Formula  Space group  Case  Method  Remark  Result
anatase TiO2  I41/amd, no. 141  substitutional yttrium impurity at the titanium site (Y_Ti), charge 0, spin 1/2, about C2v symmetry, nucleus: O with 3 Ti at 1.91 to 2.00 Å, 2.67 Å from the atom with the most spin, mean of 4 alike  DD-PBE0 on HSE06 geometries  a lower, rearranged state exists; the sign means little, as η is near 1  quadrupole coupling eQVzz/h of ¹⁷O 1.13 MHz
HfSSe(Se-Hf-S)/HfSe2 in AbC AbC stacking, HfSSe on top and its atoms listed from the bottom  -  sites labeled bottom to top, uppercase for anions and lowercase for cations, strained to the same lattice parameter  rev-vdW-DF2  not checked against measurements  electrostatic potential step (vacuum above minus below) 37.5 mV; interlayer shear mode of rigid layers 16.2 cm-1; interlayer breathing mode of rigid layers 29.3 cm-1
indium phosphide (InP)  -  substitutional chromium impurity at the indium site (Cr_In), net spin moment: 2 μB for charge +1, 3 μB for charge 0  DD-r2SCAN  may be a broken-symmetry spin state  mass-weighted displacement ΔQ between the charge states (+1/0) 2.38 amu^½ Å; largest displacement of an atom between the charge states (+1/0) 0.15 Å
inward diffusion of H at the Pd(111) surface  -  the most weakly bound atom of an adsorbed layer of 10.1 H atoms/nm² (6 per cell), with the others left on the surface, from its most stable site on the surface to that up to 2.15 Å deep, no tunneling  RPBE + harmonic transition-state theory on rescaled rev-vdW-DF2 geometries and vibrations  not checked against measurements  log10 of the rate constant in s⁻¹ (200 °C) 9.1; log10 of the rate constant in s⁻¹ (300 °C) 9.8; log10 of the rate constant in s⁻¹ (400 °C) 10.3